Simulation summary

Q: What does HSE06 hybrid DFT give for an N vacancy with added H near the interface of Si3N4 on the polar faces of GaN (1.4 Å into the amorphous Si3N4 from interface 2, the N face, (000-1), of GaN against Si3N4) (remark: one site in one model; not checked against measurements)?
A: The H passivation (binding) energy vs. interstitial H at 1.8 Å depth in amorphous Si3N4, EC − EF = 0 in GaN, positive if bound is 0.03 eV.